[PBEsol on HSE06 geometries] 3C-SiC (space group F4̄3m, No. 216), B at the C position, 3C polytype, charge +1, spin 1, about C3v symmetry, nucleus: C with 4 Si at 1.86 to 1.89 Å, 3.17 Å from the atom with the most spin, mean of 3 alike (remark: the ground state is unsure): carbon-13 contact hyperfine coupling = 0.63 MHz, dipolar ¹³C hyperfine coupling constant T (A∥ = a_iso + 2T) = 1.63 MHz, spin density integrated over the atom's Voronoi cell = 0.029 electrons